{"formula": "amorphous Ga-Zn oxide (Ga:Zn = 5:1)", "case": "Ga atom (bonded to 5 O; to 6 O without the defect; 3.30 Å from the defect) at an O vacancy (charge 0; the missing O was bonded to 3 Ga; nearest metals Ga at 1.4 Å, Ga at 1.6 Å, Ga at 2.6 Å, Ga at 3.3 Å and Ga at 3.3 Å)", "xc": "DFT (r2SCAN)", "remark": "not checked against measurements; a learned potential made the glass; includes a lasting rearrangement of the glass; with the core hole its sign may differ", "initial-state ΔBE(Ga 1s) vs. the Ga mean in the defect-free film [eV]": -0.03, "initial-state Ga 1s core-level binding energy shift relative to the same atom in the defect-free structure [eV]": 0.20}
{"formula": "amorphous In-Ga oxide (In:Ga = 1:5)", "case": "Ga atom (bonded to 5 O; to 4 O without the defect; 3.27 Å from the defect) at interstitial H (charge -1; as a hydroxyl; nearest metals Ga at 2.6 Å, In at 2.7 Å, Ga at 2.8 Å, Ga at 2.9 Å and Ga at 3.2 Å)", "xc": "DFT (r2SCAN)", "remark": "not checked against measurements; a learned potential made the glass; metals trap two of the electrons, and in HSE06 such forms are almost never as stable as charge +1; includes a lasting rearrangement of the glass; without the cell's charged background, about 0.2 eV higher per unit of positive charge; with the core hole its sign may differ", "initial-state ΔBE(Ga 1s) vs. the Ga mean in the defect-free film [eV]": -0.02, "initial-state Ga 1s core-level binding energy shift relative to the same atom in the defect-free structure [eV]": -0.20}
{"formula": "non-crystalline Ga-Zn oxide of metal composition Ga:Zn = 2:1", "case": "Ga atom (bonded to 5 O; 2.27 Å from the defect) at interstitial H (charge +1; as a hydroxyl; nearest metals Ga at 2.3 Å, Zn at 2.6 Å, Zn at 2.6 Å, Ga at 3.0 Å and Zn at 3.3 Å)", "xc": "DFT (r2SCAN)", "remark": "not checked against measurements; a learned potential made the glass; without the cell's charged background, about 0.2 eV higher per unit of positive charge; with the core hole its sign may differ", "initial-state ΔBE(Ga 1s) vs. the Ga mean in the defect-free film [eV]": 0.11, "initial-state Ga 1s core-level binding energy shift relative to the same atom in the defect-free structure [eV]": 0.18}